r2SCAN+rVV10 run on amorphous Ge5S71Se24 (remark: a learned potential made the glass; this method failed its lab check; its conductivities tend to be low) finished: thermal conductivity at 300 K from Allen-Feldman theory = 0.135 W/mK, thermal diffusivity at 300 K = 0.104 mm²/s
r2SCAN+rVV10 run on amorphous 20.5In2O3–34.9SnO2–34.9ZnO–9.6ZrO2 (mol%) (remark: a learned potential made the glass; this method failed its lab check; its conductivities tend to be low) finished: thermal conductivity at 300 K from Allen-Feldman theory = 0.837 W/mK, thermal diffusivity at 300 K = 0.323 mm²/s
r2SCAN+rVV10 run on amorphous 29.9In2O3–27.6Ga2O3–42.5SnO2 (mol%) (remark: a learned potential made the glass; this method failed its lab check; its conductivities tend to be low) finished: thermal conductivity at 300 K from Allen-Feldman theory = 0.810 W/mK, thermal diffusivity at 300 K = 0.322 mm²/s
r2SCAN+rVV10 run on amorphous Zn52Ga24Al17Zr7 oxide (remark: a learned potential made the glass; this method failed its lab check; its conductivities tend to be low) finished: thermal conductivity at 300 K from Allen-Feldman theory = 0.808 W/mK, thermal diffusivity at 300 K = 0.313 mm²/s
r2SCAN+rVV10 run on amorphous As36Se64 (remark: a learned potential made the glass; this method failed its lab check; its conductivities tend to be low) finished: thermal conductivity at 300 K from Allen-Feldman theory = 0.150 W/mK, thermal diffusivity at 300 K = 0.112 mm²/s
r2SCAN+rVV10 run on amorphous As40Te33Se27 (remark: a learned potential made the glass; this method failed its lab check; its conductivities tend to be low) finished: thermal conductivity at 300 K from Allen-Feldman theory = 0.134 W/mK, thermal diffusivity at 300 K = 0.105 mm²/s
r2SCAN+rVV10 run on amorphous 43.8Al2O3–26.6ZrO2–12.5La2O3–17.2TiO2 (mol%) (remark: a learned potential made the glass; this method failed its lab check; its conductivities tend to be low) finished: thermal conductivity at 300 K from Allen-Feldman theory = 1.02 W/mK, thermal diffusivity at 300 K = 0.424 mm²/s
r2SCAN+rVV10 run on amorphous Sb43S57 (remark: a learned potential made the glass; this method failed its lab check; its conductivities tend to be low) finished: thermal conductivity at 300 K from Allen-Feldman theory = 0.205 W/mK, thermal diffusivity at 300 K = 0.149 mm²/s
r2SCAN+rVV10 run on amorphous 74.3HfO2–14.7TiO2–4.7Al2O3–6.3ZrO2 (mol%) (remark: a learned potential made the glass; this method failed its lab check; its conductivities tend to be low) finished: thermal conductivity at 300 K from Allen-Feldman theory = 0.862 W/mK, thermal diffusivity at 300 K = 0.337 mm²/s
r2SCAN+rVV10 run on amorphous 43.6SnO2–21.2In2O3–20.6ZrO2–14.5ZnO (mol%) (remark: a learned potential made the glass; this method failed its lab check; its conductivities tend to be low) finished: thermal conductivity at 300 K from Allen-Feldman theory = 0.834 W/mK, thermal diffusivity at 300 K = 0.333 mm²/s
r2SCAN+rVV10 run on amorphous 50Nb2O5–27La2O3–23Al2O3 (mol%) (remark: a learned potential made the glass; this method failed its lab check; its conductivities tend to be low) finished: thermal conductivity at 300 K from Allen-Feldman theory = 0.774 W/mK, thermal diffusivity at 300 K = 0.346 mm²/s
r2SCAN+rVV10 run on amorphous La0.58Hf0.42O1.041N0.446 (remark: a learned potential made the glass; this method failed its lab check; its conductivities tend to be low) finished: thermal conductivity at 300 K from Allen-Feldman theory = 0.724 W/mK, thermal diffusivity at 300 K = 0.343 mm²/s
r2SCAN+rVV10 run on amorphous Sb37Ga17Te40Se6 (remark: a learned potential made the glass; this method failed its lab check; its conductivities tend to be low) finished: thermal conductivity at 300 K from Allen-Feldman theory = 0.143 W/mK, thermal diffusivity at 300 K = 0.117 mm²/s
r2SCAN+rVV10 run on amorphous C95H5 at 3.186 g/cm³ (remark: a learned potential made the glass; the glass is under strong stress; this method failed its lab check; its conductivities tend to be low) finished: thermal conductivity at 300 K from Allen-Feldman theory = 2.34 W/mK, thermal diffusivity at 300 K = 1.18 mm²/s
r2SCAN+rVV10 run on amorphous Ge29Ga28Te26Se17 (remark: a learned potential made the glass; this method failed its lab check; its conductivities tend to be low) finished: thermal conductivity at 300 K from Allen-Feldman theory = 0.204 W/mK, thermal diffusivity at 300 K = 0.144 mm²/s
r2SCAN+rVV10 run on amorphous 63.6HfO2–22.7ZrO2–10.8La2O3–2.8Y2O3 (mol%) (remark: a learned potential made the glass; this method failed its lab check; its conductivities tend to be low) finished: thermal conductivity at 300 K from Allen-Feldman theory = 0.841 W/mK, thermal diffusivity at 300 K = 0.344 mm²/s
r2SCAN+rVV10 run on amorphous 46La2O3–23.4ZrO2–17.5HfO2–13.1TiO2 (mol%) (remark: a learned potential made the glass; this method failed its lab check; its conductivities tend to be low) finished: thermal conductivity at 300 K from Allen-Feldman theory = 0.759 W/mK, thermal diffusivity at 300 K = 0.340 mm²/s
r2SCAN+rVV10 run on amorphous 25Ga2O3–33.3SnO2–13.9In2O3–27.8ZnO (mol%) (remark: a learned potential made the glass; this method failed its lab check; its conductivities tend to be low) finished: thermal conductivity at 300 K from Allen-Feldman theory = 0.795 W/mK, thermal diffusivity at 300 K = 0.315 mm²/s
r2SCAN+rVV10 run on amorphous As21Si15Te64 (remark: a learned potential made the glass; this method failed its lab check; its conductivities tend to be low) finished: thermal conductivity at 300 K from Allen-Feldman theory = 0.114 W/mK, thermal diffusivity at 300 K = 0.0998 mm²/s
r2SCAN+rVV10 run on amorphous 67.5SnO2–19.9Al2O3–12.6Ga2O3 (mol%) (remark: a learned potential made the glass; this method failed its lab check; its conductivities tend to be low) finished: thermal conductivity at 300 K from Allen-Feldman theory = 0.877 W/mK, thermal diffusivity at 300 K = 0.351 mm²/s
r2SCAN+rVV10 run on amorphous B68H27N5 at 1.881 g/cm³ (remark: a learned potential made the glass; the alloy has partly unmixed; this method failed its lab check; its conductivities tend to be low) finished: thermal conductivity at 300 K from Allen-Feldman theory = 0.933 W/mK, thermal diffusivity at 300 K = 0.406 mm²/s
r2SCAN+rVV10 run on amorphous 48.1In2O3–26.7WO3–16.3GeO2–8.9SiO2 (mol%) (remark: a learned potential made the glass; this method failed its lab check; its conductivities tend to be low) finished: thermal conductivity at 300 K from Allen-Feldman theory = 0.620 W/mK, thermal diffusivity at 300 K = 0.271 mm²/s
r2SCAN+rVV10 run on amorphous C70H30 (1.951 g/cc) (remark: a learned potential made the glass; this method failed its lab check; its conductivities tend to be low) finished: thermal conductivity at 300 K from Allen-Feldman theory = 1.32 W/mK, thermal diffusivity at 300 K = 0.743 mm²/s
r2SCAN+rVV10 run on amorphous 45.2SnO2–25.8SiO2–21.5ZrO2–7.5In2O3 (mol%) (remark: a learned potential made the glass; this method failed its lab check; its conductivities tend to be low) finished: thermal conductivity at 300 K from Allen-Feldman theory = 0.753 W/mK, thermal diffusivity at 300 K = 0.322 mm²/s
r2SCAN+rVV10 run on amorphous Si0.78Zr0.22O0.348N1.101 (remark: a learned potential made the glass; this method failed its lab check; its conductivities tend to be low) finished: thermal conductivity at 300 K from Allen-Feldman theory = 1.05 W/mK, thermal diffusivity at 300 K = 0.492 mm²/s
r2SCAN+rVV10 run on amorphous Sn80Ga20 oxide (remark: a learned potential made the glass; this method failed its lab check; its conductivities tend to be low) finished: thermal conductivity at 300 K from Allen-Feldman theory = 0.850 W/mK, thermal diffusivity at 300 K = 0.342 mm²/s
r2SCAN+rVV10 run on amorphous 60TiO2–26.7Nb2O5–6.7Sc2O3–6.7ZrO2 (mol%) (remark: a learned potential made the glass; this method failed its lab check; its conductivities tend to be low) finished: thermal conductivity at 300 K from Allen-Feldman theory = 0.977 W/mK, thermal diffusivity at 300 K = 0.402 mm²/s
r2SCAN+rVV10 run on amorphous As33Ga12Se55 (remark: a learned potential made the glass; this method failed its lab check; its conductivities tend to be low) finished: thermal conductivity at 300 K from Allen-Feldman theory = 0.163 W/mK, thermal diffusivity at 300 K = 0.117 mm²/s
r2SCAN+rVV10 run on amorphous 71HfO2–29Al2O3 (mol%) (remark: a learned potential made the glass; this method failed its lab check; its conductivities tend to be low) finished: thermal conductivity at 300 K from Allen-Feldman theory = 0.897 W/mK, thermal diffusivity at 300 K = 0.350 mm²/s
r2SCAN+rVV10 run on amorphous 66.7Ta2O5–33.3TiO2 (mol%) (remark: a learned potential made the glass; this method failed its lab check; its conductivities tend to be low) finished: thermal conductivity at 300 K from Allen-Feldman theory = 0.687 W/mK, thermal diffusivity at 300 K = 0.311 mm²/s
r2SCAN+rVV10 run on amorphous B48C37H15 (2.484 g/cc) (remark: a learned potential made the glass; the glass is under strong stress; this method failed its lab check; its conductivities tend to be low) finished: thermal conductivity at 300 K from Allen-Feldman theory = 1.68 W/mK, thermal diffusivity at 300 K = 0.674 mm²/s
r2SCAN+rVV10 run on amorphous 71SnO2–18.7Ga2O3–10.3Al2O3 (mol%) (remark: a learned potential made the glass; this method failed its lab check; its conductivities tend to be low) finished: thermal conductivity at 300 K from Allen-Feldman theory = 0.830 W/mK, thermal diffusivity at 300 K = 0.333 mm²/s